First-principles data

Q: What does TM give for Zr$_2$Pd$_9$Ge (No. 123)?
A: The DOS within ~0.4 eV of E$_F$ is 0.224 states/eV per atom.